Computed values

Ru (10-14) GB (form 2) + tight-site vacancy by PET-MAD (a learned potential) → grain boundary segregation energy per defect -1.67 eV, boundary energy γ 1.93 J m-2, excess volume per unit grain boundary area 0.287 Å
Ru (11-24) GB with O at interstitial site 1 and at the large- and small-volume substitutional sites by PET-MAD (a learned potential) → grain boundary segregation energy per defect -0.993 eV, boundary energy γ 0.219 J m-2, excess volume per unit grain boundary area 1.17 Å
Σ13(320) Mo grain boundary with S substituted at both the loose and tight sites by PET-MAD (a learned potential) → grain boundary segregation energy per defect -1.76 eV, boundary energy γ 0.11 J m-2, excess volume per unit grain boundary area 0.927 Å
(110) twist grain boundary (Σ = 3) of Cu with its lattice site of large atomic volume left vacant by r2SCAN (relaxing) → grain boundary segregation energy per defect -0.0815 eV, boundary energy γ 1.47 J m-2, excess volume per unit grain boundary area 0.557 Å, specific resistance 0.2599 fΩ m²
Co Σ27(115) with H_i at sites 1 and 3 and P_Co at the tight GB site by PET-OMATPES (a learned potential) → grain boundary segregation energy per defect -0.428 eV, boundary energy γ -0.0730 J m-2, excess volume per unit grain boundary area 0.812 Å
a Σ3(112) grain boundary in Mo with its roomy atom taken out, in a 2-fold cell by DFT-r2SCAN → grain boundary segregation energy per defect -0.483 eV, boundary energy γ 2.35 J m-2, excess volume per unit grain boundary area 0.498 Å, specific resistance 0.8431 fΩ m²
Σ17(530) molybdenum grain boundary with boron atoms occupying interstices 1 and 3 by PET-MAD (a learned potential) → grain boundary segregation energy per defect -2.48 eV, boundary energy γ -0.958 J m-2, excess volume per unit grain boundary area 0.425 Å
Si-doped Cu Σ5(210) GB (interstitial site 1) by r2SCAN (relaxing) → grain boundary segregation energy per defect -0.408 eV, boundary energy γ 0.546 J m-2, excess volume per unit grain boundary area 1.02 Å, specific resistance 0.5644 fΩ m²